Computed values

Formula & Space group & System & Method & Remark & Result \\
\hline
clean Si(100)-p(2×2) with buckled dimers & - & band of the antisymmetric C-H stretch of CH3 bonded to Si (6 modes per cell) at the reacting site after the step SiMe3Cl → SiMe3* + Cl*, cell area 1.2 nm² & r2SCAN+rVV10 & the product may have lower forms & intensity-weighted band center in the harmonic approximation 3088 cm⁻¹; anharmonic wavenumber estimated from a Morse potential 2960 cm⁻¹; harmonic frequency of the deuterated isotopologue (D replacing H) 2284 cm⁻¹ \\
gaseous OsF3 & - & name: osmium trifluoride & ωB97X-D3(BJ) & - & harmonic frequency ω_1 (of 6 modes, lowest first) 59 cm⁻¹; harmonic frequency ω_2 (of 6 modes, lowest first) 187 cm⁻¹; harmonic frequency ω_3 (of 6 modes, lowest first) 251 cm⁻¹; harmonic frequency ω_4 (of 6 modes, lowest first) 669 cm⁻¹; harmonic frequency ω_5 (of 6 modes, lowest first) 671 cm⁻¹; harmonic frequency ω_6 (of 6 modes, lowest first) 720 cm⁻¹ \\
gaseous SOI2 & - & name: diiodooxosulfur & ωB97X-D3(BJ) & - & harmonic frequency ω_1 (of 6 modes, lowest first) 91 cm⁻¹; harmonic frequency ω_2 (of 6 modes, lowest first) 211 cm⁻¹; harmonic frequency ω_3 (of 6 modes, lowest first) 251 cm⁻¹; harmonic frequency ω_4 (of 6 modes, lowest first) 392 cm⁻¹; harmonic frequency ω_5 (of 6 modes, lowest first) 398 cm⁻¹; harmonic frequency ω_6 (of 6 modes, lowest first) 1248 cm⁻¹ \\
w-AlN & - & substitutional boron impurity at the aluminum site adjacent to a substitutional beryllium impurity at the aluminum site, charge -1, C1 symmetry, local vibrational mode: the only one, in a phonon gap & r²SCAN & its lab check passed, but had no case like this & vibrational frequency in the harmonic approximation 598 cm⁻¹; harmonic wavenumber ν̃ after ¹¹B → ¹⁰B isotope substitution of the defect boron atom 601 cm⁻¹ \\
gaseous SrI2 & - & name: strontium diiodide & ωB97X-D3(BJ) & - & harmonic frequency ω_2 (of 4 modes, lowest first) 21 cm⁻¹; harmonic frequency ω_3 (of 4 modes, lowest first) 130 cm⁻¹; harmonic frequency ω_4 (of 4 modes, lowest first) 237 cm⁻¹ \\
amorphous SiO$_2$ with a surface OH density of 4.1 nm⁻² & - & band of the Si-O stretch of OH bonded to Si (mixed with the bend of OH bonded to Si; wag of SiH2 bonded to two O; the lower in wavenumber of 2 such; one mode per cell) at the reacting site after the step O-H* + O-SiH3* → (O)2SiH2* + H2 (earlier: SiH3(NiPr2) binds at O-H and loses NiPr2 as HNiPr2), cell area 1.5 nm² & r2SCAN+rVV10 & such values missed their lab check in r2SCAN+rVV10; one small patch, and a learned potential made the glass; the product may have lower forms & vibrational frequency in the harmonic approximation 920 cm⁻¹ \\
(0001) face of beta-Si$_3$N$_4$ carrying 6.0 NH$_2$ sites and 6.0 NH sites per nm² & - & band of the scissor of NH2 bonded to Hf and Si (mixed with the scissor of NH2 bonded to Hf; 4 modes per cell) at the reacting site after the step N-HfCl3* + NH3 → N-HfCl2(NH2)* + HCl (earlier: HfCl4 binds at N-H and loses Cl as HCl), cell area 1.5 nm² & rev-vdW-DF2 & such values missed their lab check in r2SCAN+rVV10; the product may have lower forms & intensity-weighted band center in the harmonic approximation 1510 cm⁻¹ \\
Ge(110) slab with H atoms on the remaining surface sites & - & band of the rock of SiH2 bonded to C and Ge (mixed with the rock of CH3 bonded to Si; one mode per cell) at the reacting site after the step SiH3CH3(g) → SiH2CH3* + H* (at two bonded surface atoms (bare Ge and bare Ge)), cell area 1.4 nm² & rev-vdW-DF2 & the product may have lower forms & vibrational frequency in the harmonic approximation 433 cm⁻¹ \\
β-Ga$_2$O$_3$ & C2/m, monoclinic & substitutional carbon impurity at the oxygen site adjacent to the hydrogen interstitial, charge +3, at a 3-fold site of O, C1 but nearly Cs symmetry, local vibrational mode: the highest of 5, mainly a stretch of C-H & PBEsol at r2SCAN's lattice & - & vibrational frequency in the harmonic approximation 2922 cm⁻¹ \\
4H-SiC & - & fluorine interstitial adjacent to the fluorine interstitial, 4H polytype, charge 0, C1 symmetry, local vibrational mode: the highest of 2, mainly a stretch of Si-F, in a phonon gap & RPBE at r2SCAN's lattice & its lab check passed, but had no case like this & vibrational frequency in the harmonic approximation 677 cm⁻¹ \\
hydroxylated monoclinic HfO2(-111), with 2.3 terminal OH and 2.3 bridging OH per nm² & - & band of the Hf-O stretch of OH bonded to Hf (mixed with the torsion of OH bonded to Hf; one mode per cell) at the reacting site before the step OH* + CF3COOH → O2CCF3* + H2O, 1.3 nm² cell & GGA-PBEsol & such values missed their lab check in r2SCAN+rVV10 & vibrational frequency in the harmonic approximation 508 cm⁻¹ \\
(0001)-oriented α-Al$_2$O$_3$ with a hydroxylated surface (15.3 bridging OH sites/nm²) & - & band of the bend of OH bonded to two Al and Hf (the higher in wavenumber of 2 such; 2 modes per cell) at the reacting site after the step O-H* + HfCl4 → O-HfCl3* + HCl, cell area 1.4 nm² & r2SCAN+rVV10 & such values missed their lab check in r2SCAN+rVV10; the product may have lower forms & intensity-weighted band center in the harmonic approximation 1106 cm⁻¹; harmonic frequency of the deuterated isotopologue (D replacing H) 825 cm⁻¹ \\